DFT (r2SCAN) run on MnFeAl2 in I4/mmm, (001) surface, ending in 2 Al over MnFe finished: work function Φ = 4.42 eV
DFT (r2SCAN) run on NaLi2Ru6O12 in P-6, (11-20) surface, ending in Li (out of NaLi2) over O finished: work function Φ = 5.02 eV
DFT (r2SCAN) run on PuCu2Si2 in I4/mmm, (101) surface, ending in Pu over Cu finished: work function Φ = 2.08 eV
DFT (r2SCAN) run on Ni3Cu in R-3m, (10-11) surface, ending in half a plane of Cu over Ni finished: work function Φ = 4.66 eV
DFT (r2SCAN) run on Zn2Ag2F7 in No. 227, (100)-oriented surface, terminated by F (out of 5 F) over F, AgZn2 (out of Ag2Zn2) and F finished: work function Φ = 6.93 eV
DFT (r2SCAN) run on Pt2SmSi2 in No. 129, (001)-oriented surface, terminated by a half layer of Sm over Pt finished: work function Φ = 2.23 eV
DFT (r2SCAN) run on Ir7Mg4As6 in No. 229, (100)-oriented surface, terminated by As over Ir5As4 finished: work function Φ = 4.96 eV
DFT (r2SCAN) run on CaSc3B4O12 in No. 155, (10-11)-oriented surface, terminated by O over O and B finished: work function Φ = 6.48 eV